compound; system; theory; remark; harmonic vibrational frequency [cm⁻¹]; harmonic frequency with H replaced by D [cm⁻¹]
(101) surface of α-cristobalite SiO2 with 4.9 Q³ silanols/nm²; "band of the C-O stretch of CO bonded to Ru (the lower in wavenumber of 2 such; one mode per cell) at the reacting site after the step O-Ru(C5H5)(CO)2* + H2O → O-Ru(OH)(CO)2* + CpH (earlier: RuCpEt(CO)2 binds at O-H and loses Et as C2H6), 1.6 nm² per periodic cell"; r2SCAN+rVV10; "such values missed their lab check in r2SCAN+rVV10; the product may have lower forms"; 2070; 2070